First-principles data

TASK gives monoclinic C5H5FBrN (space group #11) a theoretical VBM–CBM gap of 3.1 eV.
OFR2 gives tetragonal PdTa (space group #123) a mean atomic volume of 16 Å³ per atom.
SevenNet-l3i5 (machine-learned potential) gives rhombohedral Y5As (space group #166) (remark: without LO-TO splitting) a highest Γ-point phonon frequency of 211 cm-1.
DFT (PBEsol) predicts that monoclinic RuGe (space group #12) (ε = +2% along [001], all other strain components zero) has an average distance from each atom to its closest neighbor of 2.507 angstrom, a d_min(Ru–first shell) of 2.468 angstrom and a longest Ru–X distance (X = first-shell neighbor) of 3.135 angstrom.